First-principles data

Calculations on Fe3Ni2Pt (Cmmm, No. 65) (+3.6% shear strain between [001] and [100]) with DFT (PBEsol) yield a magnetic moment per atom of 1.60 μB per atom.

Calculations on Br3V (C2/m, No. 12) (spins alternating (100) planes) with DFT-LDA yield a magnetic moment per atom of 0.00 μB per atom.

With DFT-LDA, we obtain for B4CrMn (P6/mmm, No. 191) a magnetic moment per atom of 0.35 μB per atom.

Calculations on Co2CrSe4 (C2/m, No. 12) with optB88-vdW yield a magnetic moment per atom of 0.54 μB per atom.

Calculations on TiMnPdCd (Pmmm) (-0.75% biaxial strain in the (010) plane) with r2SCAN meta-GGA (remark: doubtful) yield a magnetic moment per atom of 0.37 μB per atom.

Calculations on AlCr2O6Y (R3, No. 146) (R3 order with 100% unlike pairs) with r2SCAN+rVV10 yield a magnetic moment per atom of 0.60 μB per atom.

With r2SCAN+SOC, we obtain for BrCoLaNb2O7 (P4/mmm, No. 123) (+0.75% biaxial strain in the (001) plane) a magnetic moment per atom of 0.25 μB per atom.

With DFT (PBEsol), we obtain for PbCoS2 (P4/nmm) (spins alternating (110) planes) (remark: doubtful) a magnetic moment per atom of 0.00 μB per atom.

With HSE06 hybrid DFT, we obtain for ordered SrMn2Si1.5Ge0.5 (Amm2, No. 38) (at 8 GPa) a magnetic moment per atom of 1.32 μB per atom.

Calculations on Fe2Mn7O6 (C2/m, No. 12) with r2SCAN meta-GGA yield a magnetic moment per atom of 2.15 μB per atom.

Calculations on CrFe2Mn (Fm-3m, No. 225) with SOGGA11 yield a magnetic moment per atom of 1.22 μB per atom.

Calculations on MnNb2Te4 (C2/m, No. 12) (spins up-up-down) with r2SCAN meta-GGA yield a magnetic moment per atom of 0.22 μB per atom.

Calculations on Mn3Se4 (Fd-3m) with HSE06 hybrid DFT yield a magnetic moment per atom of 0.43 μB per atom.

With DFT (PBEsol), we obtain for C4TaTi2V3 (P-3m1, No. 164) (at 16 GPa) a magnetic moment per atom of 0.14 μB per atom.

Calculations on FeMn4Pd4Pt (P4mm, No. 99) (on the lattice of Mn4FePtNi4) with HSE06 hybrid DFT yield a magnetic moment per atom of 2.17 μB per atom.

Calculations on BaO6OsSb (P312, No. 149) with r2SCAN meta-GGA yield a magnetic moment per atom of 0.33 μB per atom.